Computed values

Crystal  Case  Theory  Remark  E_rel w.r.t. monoclinic P21/c bulk and H2O(g) at 0 K [meV per cation]
a free-standing (100) film of 6 cation layers cut from monoclinic (P21/c) Hf0.5Zr0.5O2  Hf and Zr in alternate planes, with 3 H2O taken up on each face per 27 Å² cell  HSE06 on r²SCAN+rVV10 geometries  not checked against measurements  -72.1